formula; system; theory; remark; core-level Al 2p3/2 binding energy (from the vacuum level of the adsorbate-free surface, calibrated to one measured line) [eV]
amorphous Al₂O₃ with 7.2 F atoms/nm²; "surface Al atom (bonded to F and 3 O; 1.6 Å below the adsorbate-free surface's top heavy atom) beside intact adsorbed HF, adsorbed at a surface density of 0.90 × 10¹⁴ per cm²"; HSE06 ΔSCF on r²SCAN+rVV10 geometries; "its lab check passed, but had no case like this; one small patch, and a learned potential made the glass; the surface is metastable, as it has a lower form; its calibration, in a metal, may not carry over; at best metastable, as a reacted form is lower; a bond of the surface opens"; 81.07